Computed values

We ran r²SCAN+U on NiPd3O6 in Cmmm and found that its shear modulus is 64.7 GPa, its tensile modulus is 176 GPa, its Poisson's ratio is 0.36, its ρ_calc is 7.21 g/cm³, its bulk modulus −V(∂P/∂V) is 203 GPa and its universal elastic anisotropy index is 1.6.

We ran HSE06 on LiPtF6 in P-31c and found that its computed E_g (direct) is 1.23 eV.

When Ti4Mn3Pt in Pmmm is calculated with r2SCAN, the Ti 3d orbital occupancy per atom is 2.9, the occupied Ti 3d band center relative to the Fermi level is -1.97 eV, the Mn 3d orbital occupancy per atom is 6.0, the occupied Mn 3d band center relative to the Fermi level is -1.63 eV, the Pt 5d orbital occupancy per atom is 8.8 and the occupied Pt 5d band center relative to the Fermi level is -4.72 eV.

When CsLiPu2F8 in P2/m is calculated with r²SCAN shifted to the HSE06 gap, the threshold energy for direct absorption of 1 per micrometer is 3.62 eV, the computed absorption threshold measured from the band-gap energy is 0.02 eV, the threshold energy for direct absorption of 10 per micrometer is 6.55 eV, the α at 589 nm (direct transitions only) is 0.00 per μm and the ideal solar conversion efficiency of a 0.5 micron thick PV cell without phonon-assisted absorption is 0.8 %.

We ran r2SCAN on Sc2MoC2 in C2/c and found that its wavelength of the reflectance dip is 560 nm and its reflectance at the dip is 33 %.

When Li4TeO5 in P-1 is calculated with HSE06, the computed E_g is 4.9 eV.

When Mg4Pt2Ag3 in C2/m is calculated with r2SCAN, the imaginary dielectric function ε_2 (interband only) at 0.5 eV is 107, the imaginary dielectric function ε_2 (interband only) at 0.75 eV is 64, the imaginary dielectric function ε_2 (interband only) at 1 eV is 29, the imaginary dielectric function ε_2 (interband only) at 1.25 eV is 16, the imaginary dielectric function ε_2 (interband only) at 1.5 eV is 11 and the imaginary dielectric function ε_2 (interband only) at 2 eV is 5.7.

We ran r2SCAN on bilayer ruthenate Ca3Ru2O7 and found that its Ru 4d orbital occupancy per atom is 5.9, its occupied Ru 4d band center relative to the Fermi level is -4.13 eV, its O 2p orbital occupancy per atom is 5.1 and its occupied O 2p band center relative to the Fermi level is -4.33 eV.

When Y2PdAgGa4 in Amm2 is calculated with r2SCAN, the principal component of the electric field gradient at the palladium site is -3.54 ×10²¹ V/m², the electric field gradient asymmetry η at the palladium nucleus is 0.62, the magnitude of the Pd quadrupole coupling constant is 56.4 MHz, the highest zero-field quadrupole resonance frequency of the Pd nuclei is 15.9 MHz, the principal component of the electric field gradient at the silver site is 1.98 ×10²¹ V/m² and the electric field gradient asymmetry η at the silver nucleus is 0.02.

We ran r²SCAN+rVV10 shifted to the HSE06 gap on CsCuO in Cmcm and found that its refractive index n (λ → ∞) is 1.95, its high-frequency dielectric constant is 3.80, its 589 nm refractive index is 2.20, its Δn (long-wavelength limit) is 0.350, its birefringence Δn at 589 nm is 0.839 and its threshold energy for direct absorption of 1 per micrometer is 2.22 eV.

When SrLaNpO6 in P-31c is calculated with HSE06, the computed E_g is 3.0 eV.

We ran r2SCAN on CaBeSiO4 in Cm and found that its minimum Be–O interatomic distance is 1.59 Å, its minimum Si–O interatomic distance is 1.62 Å and its minimum Ca–O interatomic distance is 2.25 Å.

When TiNb2Ga4 in I4/mmm is calculated with r2SCAN, the imaginary dielectric function ε_2 (interband only) at 0.5 eV is 66, the imaginary dielectric function ε_2 (interband only) at 0.75 eV is 46, the imaginary dielectric function ε_2 (interband only) at 1 eV is 38, the imaginary dielectric function ε_2 (interband only) at 1.25 eV is 32, the imaginary dielectric function ε_2 (interband only) at 1.5 eV is 25 and the imaginary dielectric function ε_2 (interband only) at 2 eV is 23.

We ran HSE06 on RbGaAl2Br8 in R-3 and found that its computed E_g is 4.6 eV.

We ran r2SCAN on MoNiRh2 in Pmmn and found that its C44 is 96.3 GPa, its C55 is 96.2 GPa and its C66 is 91.6 GPa.

When Ba2CaPd3Bi4 in P-4m2 is calculated with r²SCAN+rVV10, the imaginary dielectric function ε_2 (interband only) at 0.5 eV is 52, the imaginary dielectric function ε_2 (interband only) at 0.75 eV is 30, the imaginary dielectric function ε_2 (interband only) at 1 eV is 26, the imaginary dielectric function ε_2 (interband only) at 1.25 eV is 12, the imaginary dielectric function ε_2 (interband only) at 1.5 eV is 7.1 and the imaginary dielectric function ε_2 (interband only) at 2 eV is 8.5.

When Sr4MnPdO8 in Cmmm is calculated with r²SCAN+U, the net magnetic moment μ is 0.2 μB/atom.

We ran r²SCAN+rVV10 on Sn4Sb2TeSe in Fmm2 and found that its K_0 is 48 GPa.

We ran r2SCAN on HfZrPdAu in P4mm and found that its bare Drude plasma energy is 4.19 eV, its lowest bare plasma energy over all polarisations is 4.02 eV, its lowest volume plasmon energy E_p is 12.90 eV, its total solar absorptance of an opaque surface is 45 %, its luminous transmittance of a 10 nm thick film is 25 % and its energy width ΔE of the hyperbolic window is 0.00 eV.

We ran r²SCAN+rVV10 on C6H12MnN8O4 in P-1 and found that its N 2p orbital occupancy per atom is 3.0, its mean energy of the filled nitrogen 2p states measured from the valence band edge is -5.98 eV, its H 1s orbital occupancy per atom is 0.5 and its mean energy of the filled hydrogen 1s states measured from the valence band edge is -7.09 eV.

When olivine Co2SiO4 is calculated with r²SCAN+U, the C44 is 59.5 GPa, the C55 is 65.9 GPa and the C66 is 48.3 GPa.

When Zr2RhGa in P21/m is calculated with r2SCAN, the bare Drude plasma energy is 2.94 eV, the lowest bare plasma energy over all polarisations is 2.43 eV, the lowest volume plasmon energy E_p is 15.29 eV, the quasi-static Q_LSPR (−ε_1/ε_2) at 633 nm is 0.04, the total solar absorptance of an opaque surface is 44 % and the luminous transmittance of a 10 nm thick film is 27 %.

We ran r²SCAN+rVV10 on SrPbTe2 in R-3m and found that its computed E_g (direct) is 1.94 eV and its computed band gap with SOC is 1.13 eV.

We ran r2SCAN on La2Pd9Al16 in Immm and found that its 450 nm reflectance is 49 %, its 550 nm reflectance is 52 %, its 633 nm reflectance is 56 % and its 650 nm reflectance is 57 %.

When Y6IrS5 in C2/m is calculated with r2SCAN, the bare Drude plasma energy is 2.30 eV, the lowest bare plasma energy over all polarisations is 2.02 eV, the lowest volume plasmon energy E_p is 12.75 eV, the quasi-static Q_LSPR (−ε_1/ε_2) at 633 nm is 0.07, the total solar absorptance of an opaque surface is 57 % and the luminous transmittance of a 10 nm thick film is 55 %.

When Ag2Te2Se5 in Ima2 is calculated with r²SCAN+rVV10, the minimum Te–Se interatomic distance is 2.48 Å and the minimum Ag–Se interatomic distance is 2.58 Å.

We ran r2SCAN on CaPt4Ga6 in P-6m2 and found that its density of states at the Fermi level with spin-orbit coupling is 0.36 per eV per atom.

We ran r2SCAN on BaAg2Al in R-3m and found that its volume per atom is 27 Å³ per atom.

When Heusler Co2MnGa is calculated with r2SCAN, the shear modulus is 102 GPa, the tensile modulus is 261 GPa, the Poisson's ratio is 0.28, the ρ_calc is 8.80 g/cm³, the bulk modulus −V(∂P/∂V) is 194 GPa and the universal elastic anisotropy index is 1.6.

When CrOSe in C2/m is calculated with r2SCAN, the C11 is 181 GPa, the C12 is 60.2 GPa, the C13 is 82.4 GPa, the C22 is 170 GPa, the C23 is 51.2 GPa and the C33 is 253 GPa.

We ran r2SCAN on Mg3Cu2Ga9 in Immm and found that its mean Bader effective charge Q_B of Mg is 1.58 e, its mean Bader effective charge Q_B of Cu is -0.38 e and its mean Bader effective charge Q_B of Ga is -0.44 e.

We ran r2SCAN on CaScNi4 in F-43m and found that its d_NN(Ni–Ni) is 2.46 Å, its minimum Ca–Ni interatomic distance is 2.89 Å and its minimum Sc–Ni interatomic distance is 2.89 Å.